First-principles data

gas-phase reaction Ca(MeCp)2 → Ca(MeCp) + MeCp; PBE0-D3(BJ); shortest Ca–C bond distance to the departing ligand in the reactant: 2.604 Å; largest Ca-C separation between the centre and the leaving ligand in the reactant: 2.622 Å; total Wiberg-Mayer bond order to the leaving ligand: 0.37; q<sub>Bader</sub>(leaving ligand) in the reactant: -0.75 e; non-ZPE-corrected dissociation energy to fragments in their unrelaxed geometries: 396 kJ mol⁻¹